* LiIrGa2 (Fm-3m): LAK D(E) averaged from about 0.2 eV below to about 0.2 eV above E$_{F}$ 0.342 states/eV per atom, avg. Fermi velocity v$_{F}$ 8.996 10⁵ m/s
* V2C (P-3m1): revPBE D(E) averaged from about 0.2 eV below to about 0.2 eV above E$_{F}$ 0.524 states/eV per atom
* HfCu$_{2}$In intermetallic (Fm$\bar{3}$m, No. 225): DFT-PBEsol D(E) averaged from about 0.2 eV below to about 0.2 eV above E$_{F}$ 0.316 states/eV per atom, avg. Fermi velocity v$_{F}$ 7.459 10⁵ m/s, polycrystalline shear modulus in the Voigt-Reuss-Hill approximation 56.16 GPa, VRH-averaged elastic modulus E 148.7 GPa, C11 184.0 GPa, C12 119.6 GPa
* yttrium osmium silicide (YOs$_{2}$Si$_{2}$) (I4/mmm, No. 139): DFT-PBE D(E) averaged from about 0.2 eV below to about 0.2 eV above E$_{F}$ 0.589 states/eV per atom
* HfNbCN (P3m1, No. 156): DFT-r2SCAN D(E) averaged from about 0.2 eV below to about 0.2 eV above E$_{F}$ 0.149 states/eV per atom
* IrO2 (P42/mnm), +1.2% biaxial strain in the (001) plane: DFT (LDA) D(E) averaged from about 0.2 eV below to about 0.2 eV above E$_{F}$ 0.484 states/eV per atom
* rocksalt SnAs, at 3 GPa: DFT-PBEsol D(E) averaged from about 0.2 eV below to about 0.2 eV above E$_{F}$ 0.307 states/eV per atom, avg. Fermi velocity v$_{F}$ 15.19 10⁵ m/s, isotropically averaged Drude plasma energy 9.136 eV, ρ × λ (directional average) 9.021 10⁻¹⁶ Ω m²
* cubic LuH$_{2}$: DFT-PBEsol D(E) averaged from about 0.2 eV below to about 0.2 eV above E$_{F}$ 0.191 states/eV per atom, avg. Fermi velocity v$_{F}$ 7.204 10⁵ m/s, isotropically averaged Drude plasma energy 5.139 eV, ρ × λ (directional average) 13.71 10⁻¹⁶ Ω m²
* Ti (Fm$\bar{3}$m, No. 225): PW91 D(E) averaged from about 0.2 eV below to about 0.2 eV above E$_{F}$ 1.638 states/eV per atom, avg. Fermi velocity v$_{F}$ 3.594 10⁵ m/s
* NiRuCu2 (I4/mmm), on the lattice of NiAgCu2: DFT-PBEsol D(E) averaged from about 0.2 eV below to about 0.2 eV above E$_{F}$ 1.146 states/eV per atom, avg. Fermi velocity v$_{F}$ 1.925 10⁵ m/s, spin polarisation near the Fermi level -44.46 %, maximum local spin moment 0.997 μ_B, isotropically averaged Drude plasma energy 3.408 eV, intraband plasma frequency ω$_{p}$ (E ∥ ab) 3.553 eV
* CaCu5-type YCu$_{5}$: AM05 D(E) averaged from about 0.2 eV below to about 0.2 eV above E$_{F}$ 0.555 states/eV per atom
* LiPt intermetallic (P$\bar{6}$m2, No. 187): PW91 (remark: doubtful) D(E) averaged from about 0.2 eV below to about 0.2 eV above E$_{F}$ 0.297 states/eV per atom